PBE0 gives ordered AgIn0.5Al0.5Se2 in Aem2, orthorhombic (remark: doubtful: it includes the strain energy of another functional's geometry) a total-energy difference E − E(ordered I-4) of 42.28 meV per atom. WC predicts that ordered Na0.5Li0.5GaTe2 in P-421m, tetragonal (remark: doubtful: it includes the strain energy of another functional's geometry) has a total-energy difference E − E(ordered I-4) of 106.1 meV per atom. PW91 gives HgGa2S4 in Fmm2 (remark: doubtful: it includes the strain energy of another functional's geometry) a total-energy difference E − E(ordered I-4) of 12.58 meV per atom. DFT-HSE06 gives MgAg2SiS4 in P1, triclinic (remark: doubtful: it includes the strain energy of another functional's geometry) a total-energy difference E − E(ordered I-4) of 27.67 meV per atom. PET-OMAD-S (machine-learned potential) predicts that Au2ZnSnSe4 in I-42m, tetragonal has a total-energy difference E − E(ordered I-4) of 14.71 meV per atom. PBE+D3 predicts that ZnIn2Se4 in Aem2, orthorhombic (remark: doubtful: it includes the strain energy of another functional's geometry) has a total-energy difference E − E(ordered I-4) of 13.48 meV per atom. PET-MAD-S 1.6 (machine-learned potential) predicts that CdIn2Te4 in P1 has a total-energy difference E − E(ordered I-4) of 10.97 meV per atom. DFT-PBEsol gives Ag2CdSiSe4 in Aem2, orthorhombic a total-energy difference E − E(ordered I-4) of 6.349 meV per atom.